Computed values

Within r²SCAN, zircon-type CrO4Sm is found to have an enthalpy of formation of -2.82 eV per atom.

Ni2Ti3Zn3 (P4/mmm) was studied in r²SCAN, where its enthalpy of formation equals -0.25 eV per atom.

SSe3Zn4 (P-43m) was studied in r²SCAN, where its enthalpy of formation equals -0.88 eV per atom.

Ti5Si2Sb2 (Cmce) was studied in r²SCAN+rVV10, where its enthalpy of formation equals -0.75 eV per atom.

NiPSc (Pnma) was studied in r²SCAN, where its enthalpy of formation equals -1.28 eV per atom.

Within r²SCAN, NiTe2V (Pmna) is found to have an enthalpy of formation of -0.41 eV per atom.

Within r²SCAN, La2O5Zr (Pnma) is found to have an enthalpy of formation of -3.74 eV per atom.

Within r²SCAN+rVV10, Ba6P3Sb (P21/m) is found to have an enthalpy of formation of -1.25 eV per atom.